First-principles data

With MACE-MPA-0 (machine-learned potential), we obtain for W2MoSi6 [C222] (-1.5% uniaxial strain along [001], other dimensions held) a lowest optical phonon at the zone centre (negative if imaginary) of 131.1 cm⁻¹. Calculations on WS2 [P63/mmc] (+2% biaxial strain in the (0001) plane) with LDA yield a lowest optical phonon at the zone centre (negative if imaginary) of 30.39 cm⁻¹. With SevenNet-l3i5+D3(BJ) (machine-learned potential), we obtain for bismuth antimonate [Cmmm] (at 4 GPa) a lowest optical phonon at the zone centre (negative if imaginary) of 47.73 cm⁻¹. With MACE-MPA-0 (machine-learned potential), we obtain for ordered Mg0.5Hg0.5Se0.5Te0.5 [R3m] (-3% uniaxial strain along [1-100]) a lowest optical phonon at the zone centre (negative if imaginary) of 36.32 cm⁻¹.